LAK on r2SCAN geometries predicts that a Ga atom (bonded to 4 O at 1.79 to 1.92 Å) (the lower in coupling of 2 such) in gallium zinc oxide (amorphous, 2 Ga per 1 Zn) (melt-quench model no. 7, without defects) (remark: such values missed their lab check; a learned potential made the glass) has a quadrupole coupling C_Q of ⁷¹Ga of -20.5 MHz.
r²SCAN gives a Ga atom (bonded to 4 O; 3.20 Å from the defect) at interstitial H (charge -1; as a hydroxyl; nearest metals Ga at 2.5 Å, Ga at 2.5 Å, Ga at 2.7 Å, Ga at 3.2 Å and Ga at 3.2 Å) in amorphous Ga2O3 (remark: such values missed their lab check; a learned potential made the glass; metals trap two of the electrons) a quadrupole coupling C_Q of ⁷¹Ga of -16.3 MHz and a field-gradient asymmetry η of 0.18.
r2SCAN with semicore states gives a Ga atom (bonded to 4 O at 1.81 to 1.88 Å) (the highest in coupling of 3 such) in amorphous phase of In-Ga-Zn-O with 1:2:1 cation stoichiometry (melt-quench model no. 6, without defects) (remark: such values missed their lab check; a learned potential made the glass) a quadrupole coupling C_Q of ⁷¹Ga of 22.7 MHz.
r²SCAN gives a Ga atom (bonded to 4 O; 3.80 Å from the defect) at an O vacancy holding one H (charge +1; as H on metal; the missing O was bonded to 2 In and 2 Ga; nearest metals Ga at 1.9 Å, In at 2.3 Å, Ga at 2.4 Å, In at 2.5 Å and Ga at 3.4 Å) in indium gallium oxide (amorphous, 3 In per 1 Ga) (remark: such values missed their lab check; a learned potential made the glass; the structure isn't a minimum in HSE06; includes a lasting rearrangement of the glass) a quadrupole coupling C_Q of ⁷¹Ga of -11.5 MHz and a field-gradient asymmetry η of 0.68.
LAK on r2SCAN geometries predicts that a Ga atom (bonded to 4 O; 1.73 Å from the defect) at an O vacancy (charge +2; the missing O was bonded to 2 Ga and 1 Zn; nearest metals Ga at 1.7 Å, Ga at 2.0 Å, Zn at 2.3 Å, Ga at 2.6 Å and Ga at 2.7 Å) in amorphous Ga-Zn oxide (Ga:Zn = 1:1) (remark: such values missed their lab check; a learned potential made the glass) has a quadrupole coupling C_Q of ⁷¹Ga of 16.5 MHz.
HSE06 on r2SCAN geometries predicts that a Ga atom (bonded to 4 O; 3.24 Å from the defect) at an O vacancy (charge 0; the missing O was bonded to 2 Ga and 1 Zn; nearest metals Ga at 1.7 Å, Ga at 1.7 Å, Zn at 2.8 Å, Ga at 3.2 Å and Ga at 3.3 Å) in amorphous phase of In-Ga-Zn-O with 1:3:2 cation stoichiometry (remark: such values missed their lab check; a learned potential made the glass) has a quadrupole coupling C_Q of ⁷¹Ga of 20.2 MHz.
LAK on r2SCAN geometries predicts that a Ga atom (bonded to 4 O; 3.84 Å from the defect) at an O vacancy holding one H (charge -1; as H on metal; the missing O was bonded to 3 Ga; nearest metals Ga at 1.8 Å, Ga at 1.8 Å, Ga at 2.0 Å, Ga at 3.3 Å and Ga at 3.6 Å) in indium gallium oxide (amorphous, 1 In per 5 Ga) (remark: such values missed their lab check; a learned potential made the glass; metals trap two of the electrons, and in HSE06 such forms are almost never as stable as charge +1) has a quadrupole coupling C_Q of ⁷¹Ga of -19.1 MHz.
HSE06 on r2SCAN geometries gives a Ga atom (neighbours O at 1.87, 1.87, 1.91 and 2.01 Å; H at 1.80 Å; nearest metal In at 2.95 Å; 1.8 Å from the defect) at interstitial H (charge -1; as H on metal; nearest metals Ga at 1.8 Å, In at 1.9 Å, Ga at 2.8 Å, Ga at 3.0 Å and Zn at 3.2 Å) in amorphous phase of In-Ga-Zn-O with 1:4:1 cation stoichiometry (remark: such values missed their lab check; a learned potential made the glass; usually not the lowest form at this charge) a quadrupole coupling C_Q of ⁷¹Ga of 21.4 MHz and a field-gradient asymmetry η of 0.08.
HSE06 on r2SCAN geometries predicts that a Ga atom (bonded to 4 O; 3.06 Å from the defect) at an O vacancy holding two H (charge 0; as two H on metals; the missing O was bonded to 1 In and 2 Ga; nearest metals Ga at 2.0 Å, Ga at 2.2 Å, In at 2.3 Å, Ga at 2.8 Å and Ga at 3.5 Å) in indium gallium oxide (amorphous, 1 In per 2 Ga) (remark: such values missed their lab check; a learned potential made the glass) has a quadrupole coupling C_Q of ⁷¹Ga of 21.0 MHz.
r²SCAN predicts that a Ga atom (bonded to 5 O; 3.46 Å from the defect) at an O vacancy holding one H (charge +1; as H on metal; the missing O was bonded to 4 Zn; nearest metals Zn at 1.8 Å, Zn at 2.1 Å, Zn at 2.7 Å, Zn at 2.8 Å and Ga at 3.5 Å) in amorphous In-Ga-Zn oxide (In:Ga:Zn = 1:3:6) (remark: such values missed their lab check; a learned potential made the glass) has a quadrupole coupling C_Q of ⁷¹Ga of 8.3 MHz and a field-gradient asymmetry η of 0.78.
LAK on r2SCAN geometries gives a Ga atom (bonded to 5 O at 1.88 to 2.04 Å) in amorphous phase of In-Ga-Zn-O with 2:3:1 cation stoichiometry (melt-quench model no. 5, without defects) (remark: such values missed their lab check; a learned potential made the glass) a quadrupole coupling C_Q of ⁷¹Ga of 24.4 MHz.
r²SCAN predicts that a Ga atom (bonded to 4 O; 3.97 Å from the defect) at two interstitial H from a split H2 (charge 0; as one H on metal and a hydroxyl; the metals nearest to either H are Ga at 1.6 Å, Ga at 2.4 Å, Ga at 2.5 Å, Zn at 2.8 Å and Ga at 3.0 Å) in gallium zinc oxide (amorphous, 5 Ga per 1 Zn) (remark: such values missed their lab check; a learned potential made the glass) has a quadrupole coupling C_Q of ⁷¹Ga of 29.9 MHz and a field-gradient asymmetry η of 0.22.
r2SCAN with semicore states predicts that a Ga atom (bonded to 5 O at 1.84 to 2.01 Å) in indium gallium oxide (amorphous, 1 In per 1 Ga) (melt-quench model no. 6, without defects) (remark: such values missed their lab check; a learned potential made the glass; the sign means little, as η is near 1) has a quadrupole coupling C_Q of ⁷¹Ga of -14.9 MHz.
r²SCAN predicts that a Ga atom (bonded to 4 O; 2.57 Å from the defect) at an O vacancy holding two H (charge +2; as one H on metal and a hydroxyl; the missing O was bonded to 1 Ga and 3 Zn; nearest metals Ga at 1.7 Å, Zn at 2.3 Å, Zn at 2.8 Å, Zn at 3.0 Å and Zn at 3.4 Å) in gallium zinc oxide (amorphous, 1 Ga per 2 Zn) (remark: such values missed their lab check; a learned potential made the glass) has a quadrupole coupling C_Q of ⁷¹Ga of 31.4 MHz and a field-gradient asymmetry η of 0.49.
LAK on r2SCAN geometries predicts that a Ga atom (bonded to 4 O; 2.56 Å from the defect) at interstitial H (charge -1; as a hydroxyl; nearest metals Ga at 2.4 Å, Ga at 2.6 Å, Ga at 2.6 Å, Zn at 2.7 Å and Zn at 2.8 Å) in amorphous phase of In-Ga-Zn-O with 1:1:4 cation stoichiometry (remark: such values missed their lab check; a learned potential made the glass; it may ionize in a larger cell; metals trap two of the electrons, and in HSE06 such forms are almost never as stable as charge +1; includes a lasting rearrangement of the glass) has a quadrupole coupling C_Q of ⁷¹Ga of -10.5 MHz.
LAK on r2SCAN geometries gives a Ga atom (bonded to 5 O at 1.90 to 2.04 Å) in amorphous phase of In-Ga-Zn-O with 2:1:2 cation stoichiometry (melt-quench model no. 7, without defects) (remark: such values missed their lab check; a learned potential made the glass) a quadrupole coupling C_Q of ⁷¹Ga of 16.7 MHz.
r²SCAN predicts that a Ga atom (bonded to 4 O; 3.87 Å from the defect) at interstitial H (charge -1; as H on metal; nearest metals Zn at 1.6 Å, Zn at 1.8 Å, Zn at 3.0 Å, Zn at 3.6 Å and Ga at 3.7 Å) in amorphous phase of In-Ga-Zn-O with 3:1:2 cation stoichiometry (remark: such values missed their lab check; a learned potential made the glass; usually not the lowest form at this charge; includes a lasting rearrangement of the glass) has a quadrupole coupling C_Q of ⁷¹Ga of 19.2 MHz and a field-gradient asymmetry η of 0.56.
LAK on r2SCAN geometries predicts that a Ga atom (bonded to 5 O at 1.86 to 2.05 Å) in amorphous In-Ga-Zn oxide (In:Ga:Zn = 3:2:1) (defect-free, quenched sample 7) (remark: such values missed their lab check; a learned potential made the glass; the sign means little, as η is near 1) has a quadrupole coupling C_Q of ⁷¹Ga of -13.5 MHz.
HSE06 on r2SCAN geometries gives a Ga atom (bonded to 4 O; 3.09 Å from the defect) at interstitial H (charge -1; as a hydroxyl; nearest metals Zn at 2.4 Å, Zn at 2.4 Å, In at 2.6 Å, In at 2.7 Å and Ga at 3.1 Å) in amorphous phase of In-Ga-Zn-O with 5:1:6 cation stoichiometry (remark: such values missed their lab check; a learned potential made the glass; it may ionize in a larger cell; metals trap two of the electrons, and in HSE06 such forms are almost never as stable as charge +1) a quadrupole coupling C_Q of ⁷¹Ga of 21.7 MHz.
LAK on r2SCAN geometries gives a Ga atom (neighbours O at 1.80, 1.88 and 1.91 Å; H at 1.74 Å; nearest metal In at 3.21 Å; 1.74 Å from the defect) at an O vacancy holding two H (charge +2; as one H on metal and a hydroxyl; the missing O was bonded to 2 In and 1 Ga; nearest metals Ga at 1.9 Å, In at 2.2 Å, In at 2.2 Å, In at 3.4 Å and In at 3.7 Å) in indium gallium oxide (amorphous, 2 In per 1 Ga) (remark: such values missed their lab check; a learned potential made the glass) a quadrupole coupling C_Q of ⁷¹Ga of -22.6 MHz and a field-gradient asymmetry η of 0.71.